Task: estimate the transition-state theory on r2SCAN+rVV10 result for the reaction O-H* + Ru(EtCp)2 → O-Ru(EtCp)* + EtCpH (Ru(EtCp)2 = bis(ethylcyclopentadienyl)ruthenium) at a full inhibitor layer of 1,3-diisopropylimidazol-2-ylidene (bound by IiPr + H* → C9H17N2*; 0.7 per nm²) on a-SiO2 with a surface OH coverage of 4.1 per nm² (1.45 nm² cell, gas at 10 Pa) (remark: not checked against measurements; one patch of a glass that a learned potential made; the slab has a lower form; with estimated vibrations).
Answer: decadic logarithm of the rate constant for release of the gaseous product from the surface in s⁻¹ at 250 °C 1.1